Computed values

amorphous In-Ga-Zn oxide (In:Ga:Zn = 2:2:1), O atom (bonded to 1 Ga and 2 Zn; 3.35 Å from the defect) at interstitial H (charge +1; as a hydroxyl; nearest metals Ga at 2.5 Å, Zn at 2.6 Å, In at 2.8 Å, In at 2.8 Å and In at 3.0 Å) by LAK on r2SCAN geometries (remark: such values missed their lab check; a learned potential made the glass) => ¹⁷O C_Q 3.16 MHz
Pca2₁ ZrO₂ with 3.12% Ba on cation sites, compensated by vacancies on 1.56% of O sites, 0 GPa, one Zr₃₁BaO₆₃ quasirandom supercell, lowest of the unconstrained ferroelectric switching paths found, 32 formula units by r2SCAN meta-GGA (remark: not checked against measurements) => polarization switching barrier 43.6 meV per formula unit